Computed values

RhSn4 in Ccce, (110) surface, 5.5 Å film
functional: r²SCAN
γ_surf: 0.53 J/m²

La4GeTe3 in Cmmm, S substituting for Te (site 2 of 2), 1 in 12
functional: DFT-LDA
average DOS within approximately ±0.4 eV of the Fermi level: 0.412 states/eV per atom

Mg2Zn3Te5 in I-4m2, tetragonal
functional: DFT-LDA
theoretical direct gap Eg,dir: 1.440 eV

TlHCl2 in P21/m, sheet, 1 layer
functional: HISS+SOC
electron affinity χ: 3.43 eV

Sc2Ti2CBi2 in I4/mmm, tetragonal
functional: PBEsol+DMFT
largest long-lived d-shell local moment in the paramagnetic state: 0.232 μ_B
max. instantaneous d moment: 1.631 μ_B
quasiparticle mass enhancement 1/Z: 1.134

Hf3S4Te2 in C2/m, monoclinic, sheet, 2 layers thick
functional: DFT-LDA
workfunction: 5.24 eV

SrTiO3 in Imma, orthorhombic, N dopant on an O site (5-fold site), doped with 4.17% nitrogen
functional: evGW@r2SCAN
theoretical largest gap near EF: 1.820 eV
theoretical ε(lowest unoccupied) − ε(highest occupied): 1.615 eV
experiment: undoped SrTiO3 (Pm-3m): band gap = 3.2 eV (298 K)

K2N2O5 in P1, triclinic, Se dopant on an O site (site 2 of 5), site fraction 1/20
functional: r²SCAN
theoretical largest gap near EF: 1.878 eV
theoretical ε(lowest unoccupied) − ε(highest occupied): 1.878 eV